We ran DFT (r2SCAN) on Na2PdF3Br (space group No. 38) (remark: without LO-TO splitting) and found that its top zone-centre optical mode is 521 1/cm.

When Rb2AcLaSe4 (space group No. 10) (on the lattice of K2AcLaSe4) is calculated with DFT (r2SCAN) (remark: without LO-TO splitting), the top zone-centre optical mode is 158 1/cm.

We ran DFT (r2SCAN) on alpha-PbBiVO5 (at 7.5 GPa) (remark: without LO-TO splitting) and found that its top zone-centre optical mode is 877 1/cm.

When In2Te5 (space group No. 87) is calculated with DFT-PBEsol (remark: without LO-TO splitting), the top zone-centre optical mode is 187 1/cm.